DFT results

- PbTiO₃ in No. 38: GGA-PBE density ρ 7.719 g/cm3, average nearest-neighbor distance 1.986 Å, lattice parameter along the a axis 3.913 Å, b-axis lattice constant 5.694 Å, lattice parameter c 5.852 Å, average distance from the O site to the atoms in its nearest-neighbour shell 1.911 Å; vs experiment: PbTiO3 (P4mm): density 7.94 g/cm³
- RbYAl₈ in No. 12: DFT-LDA density ρ 3.124 g/cm3, average nearest-neighbor distance 2.713 Å, lattice parameter along the a axis 11.98 Å, b-axis lattice constant 4.350 Å, lattice parameter c 8.550 Å, lattice angle β of the conventional cell 111.3 degrees
- WAs₂ in No. 194: GGA-PBE density ρ 9.396 g/cm3, average nearest-neighbor distance 2.491 Å, lattice parameter along the a axis 3.511 Å, lattice parameter c 11.05 Å, average distance from the As site to the atoms in its nearest-neighbour shell 2.468 Å
- CuSnO₂ in No. 99: PBE+D3(BJ) density ρ 5.811 g/cm3, average nearest-neighbor distance 2.031 Å, lattice parameter along the a axis 3.846 Å, lattice parameter c 4.138 Å, mean distance d_avg of the 4 nearest atoms from the Cu site 1.954 Å
- B2 LuAu in No. 221, under biaxial strain of +2% in the (001) plane: r2SCAN meta-GGA density ρ 14.11 g/cm3, average nearest-neighbor distance 3.054 Å, shortest bond length from Lu to its first coordination sphere 3.054 Å, longest Lu–X distance (X = first-shell neighbor) 3.054 Å
- Sn3C2Ge in C2221: GGA-PBE density ρ 6.226 g/cm3, average nearest-neighbor distance 2.297 Å, lattice parameter along the a axis 5.496 Å, b-axis lattice constant 16.10 Å, lattice parameter c 5.459 Å, average distance from the Sn site to the atoms in its nearest-neighbour shell 2.263 Å
- NbSn₃S₆Se₂ in No. 8: GGA-PBEsol density ρ 4.679 g/cm3, average nearest-neighbor distance 2.515 Å, lattice parameter along the a axis 12.64 Å, b-axis lattice constant 7.506 Å, lattice parameter c 7.293 Å, lattice angle β of the conventional cell 124.9 degrees
- La3ScO6 in Pm: r2SCAN meta-GGA density ρ 5.902 g/cm3, average nearest-neighbor distance 2.251 Å, lattice parameter along the a axis 6.343 Å, b-axis lattice constant 3.921 Å, lattice parameter c 6.344 Å, lattice angle β of the conventional cell 95.96 degrees
- CsCl-type MgLa: GGA-PBEsol density ρ 4.548 g/cm3, average nearest-neighbor distance 3.383 Å, lattice parameter along the a axis 3.906 Å, mean distance d_avg of the 8 nearest atoms from the La site 3.383 Å; vs experiment: a = 3.965 Å (CsCl type, 298 K)
- NbW₂C₃ in No. 187, P3m1 ordering, 33% unlike pairs: r2SCAN meta-GGA density ρ 11.08 g/cm3, average nearest-neighbor distance 2.100 Å, lattice parameter along the a axis 3.637 Å, lattice parameter c 12.99 Å
- LiFeAs₂O₇ in No. 5: GGA-PBE density ρ 4.021 g/cm3, average nearest-neighbor distance 1.768 Å, lattice parameter along the a axis 6.793 Å, b-axis lattice constant 8.430 Å, lattice parameter c 4.834 Å, lattice angle β of the conventional cell 104.4 degrees
- MnW₂Si in No. 225: GGA-PBEsol (remark: not the ground state) density ρ 13.74 g/cm3, average nearest-neighbor distance 2.606 Å, lattice parameter along the a axis 6.017 Å, mean distance d_avg of the 8 nearest atoms from the W site 2.606 Å